Computed values

Crystal; Symmetry; Method; Atomic volume [Å³/atom]
Ba10Mo10O29; P4/m; DFT (r2SCAN); 14